Calculations on Zr₂CrZn [#123] with PET-OMat-S (machine-learned potential) (remark: without LO-TO splitting) yield a maximum zone-center phonon frequency (no LO-TO splitting) of 216 cm-1.
With PET-MAD-S 1.6 (machine-learned potential), we obtain for Ti₅Sb [#65] (remark: without LO-TO splitting) a maximum zone-center phonon frequency (no LO-TO splitting) of 251 cm-1.
Calculations on SrCa3Cu4 [P3m1] with SevenNet-l3i5 (machine-learned potential) (remark: without LO-TO splitting) yield a maximum zone-center phonon frequency (no LO-TO splitting) of 220 cm-1.
Calculations on TiFe2Al5 [I4/mmm] with MACE-MPA-0 (machine-learned potential) (remark: doubtful: it relaxed to a cell whose proportions differ from the given one's by over 8%; without LO-TO splitting) yield a maximum zone-center phonon frequency (no LO-TO splitting) of 378 cm-1.
With SevenNet-l3i5 (machine-learned potential), we obtain for LaCoZn [#189] (remark: without LO-TO splitting) a maximum zone-center phonon frequency (no LO-TO splitting) of 229 cm-1.
With PBEsol, we obtain for LaRhGa [#129] (remark: without LO-TO splitting) a maximum zone-center phonon frequency (no LO-TO splitting) of 226 cm-1.
With PBEsol, we obtain for TaRuSi [#11] (remark: without LO-TO splitting) a maximum zone-center phonon frequency (no LO-TO splitting) of 431 cm-1.
With PET-OMAD-S (machine-learned potential), we obtain for ZrSnS₄ [#4] (remark: without LO-TO splitting) a maximum zone-center phonon frequency (no LO-TO splitting) of 364 cm-1.
With PET-MAD-S 1.6 (machine-learned potential), we obtain for Mg₂Cd₃Se₂Te₃ [#8] (remark: without LO-TO splitting) a maximum zone-center phonon frequency (no LO-TO splitting) of 282 cm-1.
Calculations on Rb₂SrSn₂Se₄ [#12] with PBEsol (remark: without LO-TO splitting) yield a maximum zone-center phonon frequency (no LO-TO splitting) of 201 cm-1.
Calculations on IrPtGe₂ [#11] with PBEsol (remark: without LO-TO splitting) yield a maximum zone-center phonon frequency (no LO-TO splitting) of 266 cm-1.
With PET-OMat-S (machine-learned potential), we obtain for Y₄RuNi₃ [#123] (remark: without LO-TO splitting) a maximum zone-center phonon frequency (no LO-TO splitting) of 195 cm-1.
With PBEsol, we obtain for ordered Ta₀.₇₅Nb₀.₂₅P [#44] (remark: without LO-TO splitting) a maximum zone-center phonon frequency (no LO-TO splitting) of 409 cm-1.
With PET-OMat-S (machine-learned potential), we obtain for BaNi2Ga2 [I4/mmm] (remark: without LO-TO splitting) a maximum zone-center phonon frequency (no LO-TO splitting) of 191 cm-1.
With SevenNet-l3i5 (machine-learned potential), we obtain for NiCuAl [#63] (remark: doubtful: it relaxed to a cell whose proportions differ from the given one's by over 8%; without LO-TO splitting) a maximum zone-center phonon frequency (no LO-TO splitting) of 345 cm-1.
Calculations on TiIr₂In [#123] with PBEsol (remark: without LO-TO splitting) yield a maximum zone-center phonon frequency (no LO-TO splitting) of 298 cm-1.
Calculations on SrIr₂As₂ [#139] with PET-OMat-S (machine-learned potential) (remark: without LO-TO splitting) yield a maximum zone-center phonon frequency (no LO-TO splitting) of 248 cm-1.
With PET-MAD-S 1.6+D3(BJ) (machine-learned potential), we obtain for Mo4S5Se2Te [Pm] (remark: without LO-TO splitting) a maximum zone-center phonon frequency (no LO-TO splitting) of 420 cm-1.
Calculations on V₁₁Fe [#71] with SevenNet-l3i5 (machine-learned potential) (remark: without LO-TO splitting) yield a maximum zone-center phonon frequency (no LO-TO splitting) of 236 cm-1.
With PET-OMat-S (machine-learned potential), we obtain for La3RhIn3Sn2 [P-62m] (remark: without LO-TO splitting) a maximum zone-center phonon frequency (no LO-TO splitting) of 143 cm-1.
Calculations on W₆Mo [#139] with EAM (force field) (remark: without LO-TO splitting) yield a maximum zone-center phonon frequency (no LO-TO splitting) of 227 cm-1.
With PET-OMAD-S (machine-learned potential), we obtain for La₂PdAl₆ [#164] (remark: without LO-TO splitting) a maximum zone-center phonon frequency (no LO-TO splitting) of 339 cm-1.
Calculations on InAu₂SnBi [#12] with r²SCAN (remark: without LO-TO splitting) yield a maximum zone-center phonon frequency (no LO-TO splitting) of 153 cm-1.
With PET-MAD-S 1.6 (machine-learned potential), we obtain for Cd₂Hg₂STe₃ [#160] (remark: without LO-TO splitting) a maximum zone-center phonon frequency (no LO-TO splitting) of 256 cm-1.